First-principles data

CTiV (I-42d), (110) slab, 7.3 Å thick; r²SCAN (remark: doubtful: the cells may be in different spin or electronic states, so their differences needn't come from the stated change); surface energy 3.0 J/m²
Co4FeNi4 (I4/mmm); HISS; density of states within about 0.2 eV of the Fermi level 0.286 states/eV per atom; spin polarisation near the Fermi level -36.50 %; largest spin moment on one atom 3.357 μB
InNbV4 (F-43m); r2SCAN+rVV10; density of states within about 0.4 eV of the Fermi level 1.148 states/eV per atom
CCrNZr (R3m), neutral Zr monovacancy, 28-atom supercell, referenced to the pure elements; r²SCAN (remark: not the ground state); formation energy 6.7 eV
WTiO4 (I-4m2); HSE06 (remark: doubtful: a reported test of magnetic order or of stability may not show what is said of it); density of states within about 0.4 eV of the Fermi level 0.241 states/eV per atom
LaRh2GaGe (I4mm), In substituting for Ga, 1 in 5; SCAN+rVV10; density of states within about 0.4 eV of the Fermi level 0.458 states/eV per atom
Sn2SSe (Pmc21), sheet, 1 layer; PET-OMat-S (machine-learned potential) (remark: doubtful: it includes the strain energy of another functional's geometry); formation energy -0.4 eV per atom
DyPtSb (F-43m), Pb atom occupying a Sb lattice site, sublattice concentration 1/8; GGA-PBEsol; lattice constant a 6.553 Å; mean distance from the doped site to its 4 nearest neighbours 2.875 Å; change in volume per atom 0.773 %
AgPt2Te3 (P-3m1), (0001) slab, 5.2 Å thick; r2SCAN+SOC; ionization potential 4.7 eV
AsFe2PSr (I4mm), Sn atom occupying an As lattice site, sublattice concentration 1/5; r²SCAN; lattice constant a 3.883 Å; lattice constant c 11.53 Å; mean distance from the doped site to its 4 nearest neighbours 2.479 Å; change in volume per atom 1.522 %
ZnTe (P-3m1), neutral Zn interstitial, 36-atom cell, Zn-rich; MACE-MPA-0+D3(BJ) (machine-learned potential); formation energy 0.7 eV
CoIr (R-3m); HSE12 (remark: doubtful: the cells may be in different spin or electronic states, so their differences needn't come from the stated change); net magnetic moment 1.4 μB per atom
AlGa2In2N5 (Cm), Ge atom occupying an Al lattice site, 14.3% Ge substitution; r²SCAN; lattice constant a 10.93 Å; lattice constant b 3.292 Å; lattice constant c 8.135 Å; mean distance from the doped site to its 4 nearest neighbours 1.901 Å; change in volume per atom 0.555 %
Ir4Rh5 (I4/mmm), neutral Rh antisite on the Ir site, Rh-rich case, periodic cell with 27 atoms; GGA-PBEsol; formation energy 0.0 eV
Ca3In12Mg (P4/mmm), neutral In monovacancy (site 3 of 5), 32-atom supercell, referenced to the pure elements; r²SCAN (remark: doubtful); formation energy 0.6 eV
La3Po4Y (Pm-3m); GGA-PBEsol; density of states within about 0.4 eV of the Fermi level 0.741 states/eV per atom; highest zone-centre vibration of the computed cell 140.2 cm⁻¹; shear modulus (Hill average) 13.74 GPa; Young's modulus (Hill average) 38.06 GPa; Poisson's ratio (Hill average) 0.385
Al2FeRh3 (P4/mmm), Ni atom occupying a Fe lattice site, sublattice concentration 1/4; r2SCAN+rVV10; density of states within about 0.4 eV of the Fermi level 0.357 states/eV per atom; spin polarisation near the Fermi level -44.21 %; net spin moment of the cell 14.85 μB; largest spin moment on one atom 3.488 μB
Ge2PdY3Zn3 (P-62m); GGA-PBEsol; volume 19 Å³ per atom
LaIrRhSnP (P4/nmm), (100) surface, 4.1 Å film; HSE12 (remark: doubtful: it includes the strain energy of another functional's geometry); surface energy 1.2 J/m²
ordered Hf0.5Ti0.5Zn (P4/mmm), neutral Ti antisite on the Zn site, 32-atom host supercell; GGA-PBEsol (remark: doubtful: the moment doesn't fit the electron count, so bands are partly filled on this k-mesh); net spin moment of the cell 1.389 μB; largest spin moment on one atom 0.778 μB
Mg6Ir2Ag (P-3m1); r2SCAN+rVV10 (remark: doubtful: it includes the strain energy of another functional's geometry); formation energy -0.3 eV per atom
CuFrLi2Na2P2 (C2/m); GGA-PBEsol (remark: doubtful: the cell and its end members may not have kept one structure); energy of mixing from FrNa2Cu3P2 and FrNa2Li3P2 in the R-3m structure -10.51 meV/atom
Hg3Te7Zn4 (Cm), Cu atom occupying a Zn lattice site (site 4 of 4), sublattice concentration 1/12; LDA (remark: doubtful: it includes the strain energy of another functional's geometry); substitution energy 0.9 eV
CoSi4 (P3_121), Sn atom occupying a Si lattice site (site 2 of 3), sublattice concentration 1/24; LDA; density of states within about 0.4 eV of the Fermi level 0.237 states/eV per atom